Computed values

HSE gives Fr2 Ga2 O1 Sb2 (C2/m) a density of 6.226 g/cm³, a mean distance to the nearest neighbour of 2.563 Å, a lattice constant a of 12.97 Å, a lattice constant b of 4.456 Å, a lattice constant c of 9.084 Å and a β of the conventional cell of 120.9 °.
r²SCAN predicts that InGaAl2Sb2As2 (Cm) has a density of 4.821 g/cm³, a mean distance to the nearest neighbour of 2.544 Å, a lattice constant a of 14.05 Å, a lattice constant b of 4.250 Å, a lattice constant c of 7.404 Å and a β of the conventional cell of 100.1 °.
r²SCAN gives Mg2AlGeP (P21/m) a density of 2.994 g/cm³, a mean distance to the nearest neighbour of 2.504 Å, a lattice constant a of 6.607 Å, a lattice constant b of 3.878 Å, a lattice constant c of 7.773 Å and a β of the conventional cell of 93.62 °.
r²SCAN gives Hg4 Se3 Sn1 Te2 (R3m) a density of 9.008 g/cm³, a mean distance to the nearest neighbour of 2.932 Å, a lattice constant a of 4.193 Å, a lattice constant c of 51.32 Å and a mean distance from the Hg site to its 6 nearest neighbours of 2.978 Å.
r²SCAN predicts that Al1 As3 B1 In1 (Pmn21) has a density of 4.949 g/cm³, a mean distance to the nearest neighbour of 2.279 Å, a lattice constant a of 3.877 Å, a lattice constant b of 11.87 Å, a lattice constant c of 5.505 Å and a mean distance from the As site to its first shell of neighbours of 2.328 Å.
r²SCAN gives B4 Hf1 Y1 (P6/mmm) (1/1 superlattice) a density of 7.876 g/cm³, a mean distance to the nearest neighbour of 2.103 Å, a lattice constant a of 3.200 Å, a lattice constant c of 7.387 Å, a mean distance from Y to its 12 nearest neighbours of 2.710 Å and a mean distance from Hf to its 12 nearest neighbours of 2.518 Å.
r²SCAN predicts that Ag1 Pt5 (P4/mmm) has a density of 19.25 g/cm³, a mean distance to the nearest neighbour of 2.780 Å, a lattice constant a of 2.781 Å, a lattice constant c of 12.08 Å and a mean distance from the Pt site to its 12 nearest neighbours of 2.795 Å.
r²SCAN predicts that C1 Ge2 Hf3 Pt3 (I-4m2) has a density of 12.86 g/cm³, a mean distance to the nearest neighbour of 2.585 Å, a lattice constant a of 4.342 Å, a lattice constant c of 17.50 Å and a mean distance from the Hf site to its first shell of neighbours of 2.818 Å.
r²SCAN gives P1 Ta2 (P-62m) a density of 14.03 g/cm³, a mean distance to the nearest neighbour of 2.569 Å, a lattice constant a of 6.935 Å, a lattice constant c of 3.350 Å and a mean distance from the Ta site to its first shell of neighbours of 2.757 Å.
r²SCAN gives Ag1 Al2 Cu1 S2 Se2 (P1) a density of 4.356 g/cm³, a mean distance to the nearest neighbour of 2.334 Å, a lattice constant a of 5.625 Å, a lattice constant b of 5.634 Å, a lattice constant c of 6.646 Å and a mean distance from the Al site to its 4 nearest neighbours of 2.334 Å.
r²SCAN gives La3Zn2Ga (P4/mmm) a density of 6.417 g/cm³, a mean distance to the nearest neighbour of 3.243 Å, a lattice constant a of 3.737 Å, a lattice constant c of 11.43 Å and a mean distance from the La site to its 8 nearest neighbours of 3.258 Å.
r²SCAN predicts that Hf1 Pd4 Zr1 (F-43m) has a density of 11.24 g/cm³, a mean distance to the nearest neighbour of 2.779 Å, a lattice constant a of 7.434 Å and a mean distance from the Pd site to its 6 nearest neighbours of 2.628 Å.
r²SCAN predicts that Co2 Cu1 Ni1 Zr8 (P422) has a density of 7.298 g/cm³, a mean distance to the nearest neighbour of 2.701 Å, a lattice constant a of 6.442 Å, a lattice constant c of 5.317 Å and a mean distance from the Cu site to its 10 nearest neighbours of 2.748 Å.
HSE gives Bi1 Nb2 O8 Sb1 (Cm) a density of 6.311 g/cm³, a mean distance to the nearest neighbour of 1.954 Å, a lattice constant a of 14.96 Å, a lattice constant b of 3.902 Å, a lattice constant c of 5.810 Å and a β of the conventional cell of 90.97 °.
r²SCAN gives Au1 Hf1 Sn1 Zr5 (Pmm2) a density of 9.214 g/cm³, a mean distance to the nearest neighbour of 2.813 Å, a lattice constant a of 5.539 Å, a lattice constant b of 5.552 Å, a lattice constant c of 5.569 Å and a mean distance from Zr to its 14 nearest neighbours of 3.228 Å.
HSE06+D3 gives tetragonal bismuth oxychloride (P4/nmm) a density of 7.672 g/cm³, a mean distance to the nearest neighbour of 2.553 Å, a lattice constant a of 3.867 Å, a lattice constant c of 7.540 Å and a mean distance from the Bi site to its 4 nearest neighbours of 2.305 Å. When BiOCl (P4/nmm) is measured, the density is 7.72 g/cm³ (288 K) and a = 3.883, c = 7.347 Å (tetragonal).
r²SCAN gives 9R-zinc sulfide a density of 4.132 g/cm³, a mean distance to the nearest neighbour of 2.333 Å, a lattice constant a of 3.808 Å, a lattice constant c of 28.07 Å and a mean distance from the Zn site to its 4 nearest neighbours of 2.334 Å. Experimentally, it has a density of 4.13 g/cm³ (matraite (3R), calculated from cell for pure ZnS, X-ray) and a = 3.82, c = 28.08 Å (9R, hexagonal axes).
r²SCAN predicts that Ca2 Mg1 Si3 (R-3m) has a density of 2.626 g/cm³, a mean distance to the nearest neighbour of 2.856 Å, a lattice constant a of 5.635 Å, a lattice constant c of 13.02 Å and a mean distance from the Si site to its 6 nearest neighbours of 2.782 Å.
r²SCAN predicts that Al5 Ir1 (Pmmm) has a density of 6.087 g/cm³, a mean distance to the nearest neighbour of 2.662 Å, a lattice constant a of 2.862 Å, a lattice constant b of 3.789 Å, a lattice constant c of 8.229 Å and a mean distance from the Ir site to its 12 nearest neighbours of 2.724 Å.
HSE gives Ba3Ca3BiSb2H3 (R32) a density of 4.733 g/cm³, a mean distance to the nearest neighbour of 2.729 Å, a lattice constant a of 9.025 Å, a lattice constant c of 14.74 Å, a mean distance from Bi to its 3 nearest neighbours of 3.032 Å and a mean distance from Sb to its 3 nearest neighbours of 2.997 Å.
r²SCAN gives Mo4ZnSiC2 (P-6m2) a density of 8.007 g/cm³, a mean distance to the nearest neighbour of 2.254 Å, a lattice constant a of 3.071 Å, a lattice constant c of 12.73 Å and a mean distance from the Si site to its 12 nearest neighbours of 2.823 Å.
HSE gives K1 Na2 P1 (Pmmn) a density of 1.716 g/cm³, a mean distance to the nearest neighbour of 3.062 Å, a lattice constant a of 4.923 Å, a lattice constant b of 6.444 Å, a lattice constant c of 7.082 Å and a mean distance from the K site to its 16 nearest neighbours of 3.827 Å.
GGA-PBEsol gives As4 Ba2 Mn3 O2 Ti1 (Fmmm) (remark: not the ground state) a density of 6.285 g/cm³, a mean distance to the nearest neighbour of 2.387 Å, a lattice constant a of 7.802 Å, a lattice constant b of 8.085 Å, a lattice constant c of 13.72 Å and a mean distance from Ti to its 2 nearest neighbours of 1.973 Å.
HSE06+D3 predicts that H3 Nb2 Se6 Ta1 (Cm) has a density of 7.004 g/cm³, a mean distance to the nearest neighbour of 2.286 Å, a lattice constant a of 5.874 Å, a lattice constant b of 10.17 Å, a lattice constant c of 6.975 Å and a β of the conventional cell of 106.3 °.